DFT results

According to DFT-r2SCAN, orthorhombic FeCo$_{2}$Pt$_{3}$ (space group Cmmm) has a magnetisation of 1.23 T and a spin polarisation at Fermi level of -49 %. According to DFT-r2SCAN, orthorhombic Ti$_{5}$TaCo$_{6}$ (space group Immm) has a magnetisation of 0.46 T and a spin polarisation at Fermi level of 70 %. According to r2SCAN+U, K2UPuO6 (space group Fm-3m) has a magnetisation of 0.29 T. At the DFT-r2SCAN level, cubic CoMn$_{2}$S$_{4}$ (space group Fd$\bar{3}$m) shows a magnetisation of 0.48 T and a spin polarisation at Fermi level of 100 %. At the DFT-r2SCAN level, ZnRhTeO6 (space group P-31c) shows a magnetisation of 0.12 T and a spin polarisation at Fermi level of -100 %. According to r2SCAN+U, triclinic Sr$_{16}$V$_{12}$O$_{39}$ (space group P1) has a magnetisation of 0.028 T. According to DFT-r2SCAN, orthorhombic ScFeAl (space group Imma) has a magnetisation of 0.39 T and a spin polarisation at Fermi level of -31 %. At the DFT-r2SCAN level, Ca2LaAlN (space group P4/mmm) shows a magnetisation of 0.060 T and a spin polarisation at Fermi level of -51 %. According to r2SCAN+U, monoclinic Fr$_{3}$NpCl$_{6}$ (space group C2/m) has a magnetisation of 0.11 T. According to DFT-r2SCAN, hexagonal La$_{6}$PtIn$_{2}$ (space group P$\bar{6}$2m) has a magnetisation of 0.037 T and a spin polarisation at Fermi level of 16 %. At the DFT-r2SCAN level, orthorhombic Ba$_{8}$Si$_{6}$Bi (space group Pbcn) shows a magnetisation of 0.022 T and a spin polarisation at Fermi level of 53 %. According to DFT-r2SCAN, La11Cu4Si6 (space group C2/m) has a magnetisation of 0.011 T and a spin polarisation at Fermi level of 18 %. According to DFT-r2SCAN, tetragonal Ni$_{12}$SiAs$_{3}$ (space group P4/mmm) has a magnetisation of 0.059 T and a spin polarisation at Fermi level of 16 %. According to DFT-r2SCAN, orthorhombic Sc$_{2}$ZrF$_{11}$ (space group Ibam) has a magnetisation of 0.062 T. According to DFT-r2SCAN, monoclinic Ba$_{3}$BiO$_{6}$ (space group P2$_{1}$/c) has a magnetisation of 0.063 T and a spin polarisation at Fermi level of -100 %. At the r2SCAN+rVV10 level, CsCuICl6 (space group P1) shows a magnetisation of 0.043 T. At the DFT-r2SCAN level, Fe2CoInN (space group P4/mmm) shows a magnetisation of 1.10 T and a spin polarisation at Fermi level of -57 %. At the DFT-r2SCAN level, orthorhombic LaNi$_{4}$Cu (space group Cmmm) shows a magnetisation of 0.084 T and a spin polarisation at Fermi level of -30 %. According to r2SCAN+rVV10, triclinic Gd$_{7}$CoI$_{12}$ (space group P1) has a magnetisation of 0.34 T. At the DFT-r2SCAN level, tetragonal TiTaMnCo (space group P4mm) shows a magnetisation of 0.21 T and a spin polarisation at Fermi level of 63 %. At the DFT-r2SCAN level, Na2SrNpF8 (space group I-4m2) shows a magnetisation of 0.20 T. According to r2SCAN+U, monoclinic CrVO$_{4}$ (space group P2$_{1}$) has a magnetisation of 0.59 T. According to DFT-r2SCAN, monoclinic Li$_{4}$PdNp$_{3}$S$_{8}$ (space group C2/m) has a magnetisation of 0.12 T and a spin polarisation at Fermi level of 25 %. At the r2SCAN+rVV10 level, monoclinic CsPuCl$_{14}$ (space group C2) shows a magnetisation of 0.064 T and a spin polarisation at Fermi level of 65 %.